formula; space group; method; cell parameter a [Å]; b-axis lattice constant [Å]; c-axis lattice parameter [Å]; D_calc [g/cm³]; mean distance to the closest neighbouring atom [Å]
Ba2CaTi3O9; Amm2; DFT-PBE; 3.946; 5.699; 17.24; 5.159; 2.045